Computed values

formula & space group & case & method & remark & result \\
\hline
InAl4P4As & R3m & - & DFT-PBEsol & - & lowest Γ-point phonon frequency excluding acoustic modes (imaginary reported as negative) 48.05 cm^-1 \\
monoclinic PtPdIn & No. 12 & [010], [001] shear strain component = +1.8% & PET-OMAD-S (machine-learned potential) & - & lowest Γ-point phonon frequency excluding acoustic modes (imaginary reported as negative) 70.75 cm^-1 \\
TiNi2 & Cmcm & - & MEAM (force field) & doubtful: it relaxed to a cell whose proportions differ from the given one's by over 8% & lowest Γ-point phonon frequency excluding acoustic modes (imaginary reported as negative) 128.1 cm^-1 \\
NiPt2Au9 & C2/m & -1.5% biaxial strain in the (001) plane & PET-OMat-S (machine-learned potential) & - & lowest Γ-point phonon frequency excluding acoustic modes (imaginary reported as negative) 26.47 cm^-1 \\
monoclinic CsPdBr$_{3}$ & No. 12 & - & r²SCAN+D3(BJ)-ATM & - & lowest Γ-point phonon frequency excluding acoustic modes (imaginary reported as negative) 23.99 cm^-1; mean clamped-ion dielectric constant 3.709; n$_{avg}$ (long-wavelength limit, mean over directions) 1.926 \\
HfPt4 & I4/m & - & DFT-r2SCAN & - & lowest Γ-point phonon frequency excluding acoustic modes (imaginary reported as negative) 94.06 cm^-1 \\
Mo2SiP & P4mm & - & PET-OMat-S (machine-learned potential) & - & lowest Γ-point phonon frequency excluding acoustic modes (imaginary reported as negative) 189.3 cm^-1 \\
CuK$_{4}$RbO$_{2}$S & P4/mmm, #123 & - & DFT-HSE06 & - & lowest Γ-point phonon frequency excluding acoustic modes (imaginary reported as negative) 51.19 cm^-1 \\